Calculated properties

KBa4O4 [I4/m]
functional: r2SCAN
modulus of elasticity in shear: 23 GPa
Young's modulus (Y): 60 GPa

Nb6PtCd [Pm-3]
functional: r2SCAN
formation energy from the elements: -0.2 eV atom⁻¹

PdGa2 [Im-3m]
functional: r2SCAN
modulus of elasticity in shear: 41 GPa
Young's modulus (Y): 110 GPa

Ag2MgSiS4 (001) surface [I-42m]
functional: r2SCAN
remark: on (001), nearest to Ag and S
r²SCAN barrier height Eb for dissociative chemisorption of gaseous H2: 1.36 eV
adsorption energy ΔE_ads of H2 dissociated into neighboring fragments, calculated with r2SCAN: 1.30 eV
ETS for H2 dissociation in r2SCAN: 1.36 eV